β-Si3N4 in P63/m, interstitial Ti, charge 0, spin 1, about Ci symmetry by DD-PBE0 on HSE06 geometries (remark: this charge is never the stable one) → total net spin on nitrogen atoms 0.28 electrons, total net spin on silicon atoms 0.11 electrons, total net spin on titanium atoms 1.62 electrons